Q: What does DFT-HSE06 give for Pt2Ag5 (I4/mmm, tetragonal) (at the lattice parameters of Ag5Cu2)?
A: The theoretical E_gap is 0.00 eV.

Task: estimate the r2SCAN+rVV10 result for Zr2HfN (Cmmm, orthorhombic).
Answer: theoretical E_gap 0.00 eV

Task: estimate the mBJ result for FeBeSi (I4mm, tetragonal) (at the lattice parameters of BeOsSi).
Answer: theoretical E_gap 0.19 eV

Task: estimate the DFT-HSE06 result for Ba6NiAu (P-31c) (+1.5% shear strain between [1-100] and [0001]).
Answer: theoretical E_gap 0.00 eV

Task: estimate the DD-r2SCANH result for C2H6Hg (P21/c, monoclinic) (sheared by +3.38% between the [001] and [010] axes).
Answer: theoretical E_gap 6.78 eV

Task: estimate the HSE06+D3(BJ) result for Zr4Ta4TeSe3 (I4mm).
Answer: theoretical E_gap 0.00 eV

Task: estimate the DFT-HSE06 result for KRb2As (P63/mmc, hexagonal) (+1% (0001) biaxial strain, out-of-plane dimension fixed).
Answer: theoretical E_gap 0.46 eV

Q: What does HSE06+D3(BJ) give for ordered Mg0.5Cd0.5Sn2O3 (Pm, monoclinic) ((001) plane strained biaxially by +1%)?
A: The theoretical E_gap is 0.82 eV.

Q: What does DFT-PBEsol give for cubic Laves phase Fe2Zr ((001) plane strained biaxially by -1.5%)?
A: The theoretical E_gap is 0.00 eV.

Q: What does TPSS give for Al2GaIn3As6 (Cm, monoclinic) ((001) plane strained biaxially by +2.4%)?
A: The theoretical E_gap is 0.22 eV.

Task: estimate the HISS result for MgRh4CoGa2 (P4/mmm) (+3.6% shear strain between [001] and [110]).
Answer: theoretical E_gap 0.00 eV

Task: estimate the DFT-PBEsol result for Ni3Tl2Se2 (R-3m).
Answer: theoretical E_gap 0.00 eV

Task: estimate the r2SCAN+D3(BJ) result for PtTiSe2Te2 (P3m1, trigonal).
Answer: theoretical E_gap 0.00 eV

Task: estimate the OFR2 result for VMgO3 (Cmcm, orthorhombic) ((010) plane strained biaxially by -2%).
Answer: theoretical E_gap 1.58 eV

Q: What does MN12-SX give for Cu5AuPt4 (P4/mmm, tetragonal)?
A: The theoretical E_gap is 0.00 eV.

Task: estimate the DFT-HSE06 result for Nb3P4 (Immm).
Answer: theoretical E_gap 0.00 eV